Crystal & Space group & Theory & Result \\
\hline
NbO$_2$ & I4$_1$/a, tetragonal & PBEsol & computed smallest valence-to-conduction band gap at the same k-point 0.421 eV \\
InGa$_3$P$_4$ & R3m, rhombohedral & PBE & m$_h$* (harmonic average over directions) 0.205 m_0 \\